Within DFT-HSE06, monoclinic Mo$_{3}$V$_{8}$ (space group C2/m, No. 12) is found to have a calculated electronic band gap of 0.00 eV.

Within r2SCAN+rVV10, palladium on the aluminum site in chalcopyrite AlCuS$_{2}$ (substituted fraction x = 1/8) (remark: doubtful: the moment doesn't fit the electron count, so bands are partly filled on this k-mesh) is found to have a net spin magnetic moment per cell of 1.667 μ_B and a max. atomic spin moment m$_{s}$ of 0.484 μ_B.

Within DFT-r2SCAN, the (010) surface of HgZn3Te4 (space group Cm) (8.7 Å film) is found to have a surface energy γ of 0.25 J m-2.

Within MS1, monoclinic Pt$_{2}$SSnTe$_{5}$ (space group Cm, No. 8) (remark: doubtful: it includes the strain energy of another functional's geometry) is found to have a ΔH$_{f}$ of -0.28 eV/atom.

Within DFT-PBEsol, selenium on the niobium site in cubic double perovskite AlNbO$_{6}$Sr$_{2}$ (substituted fraction x = 1/4) is found to have a net spin magnetic moment per cell of 1 μ_B and a max. atomic spin moment m$_{s}$ of 0.176 μ_B.

The (100) surface of Ru3CoAl4 (space group I4/mmm) (8.3 Å film) was studied in DFT-HSE06 (remark: doubtful: it includes the strain energy of another functional's geometry), where its surface energy γ equals 2.51 J m-2.

trigonal Ga$_{4}$In$_{2}$PSb$_{5}$ (space group P3m1, No. 156) was studied in PBEsol+D3(BJ), where its ΔH$_{f}$ equals -0.01 eV/atom.

Within SevenNet-l3i5 (machine-learned potential), rhombohedral CGaMo$_{2}$ (11$\bar{2}$0) (space group R3m, No. 160) (slab thickness = 9.0 Å) is found to have a surface energy γ of 2.19 J m-2.